Simulation summary

nitrogen incorporated in place of oxygen in a low-density amorphous InGaZnO4 network (mass density 4.75 g/cm³), threefold O site in the pristine host, with Ga at 1.82 Å and In at 2.07 and 2.17 Å by HISS (remark: a learned potential made the glass; not checked against measurements, and a related check on crystals missed; one site in one model) -> reaction energy for filling the oxygen vacancy with ½N2 (charge state 0 → -1, Fermi level at the CBM, negative if favorable) 0.51 eV, reaction energy for filling the oxygen vacancy with ½N2 (charge state +2 → -1, Fermi level at the CBM, negative if favorable) -2.26 eV